{"compound": "bilayer of BaSb2F12", "method": "r2SCAN+rVV10", "work of separation [J/m²]": 0.277, "shear stiffness [GPa/nm]": 26.0, "gap between the layers' outermost nuclei [Å]": 0.731}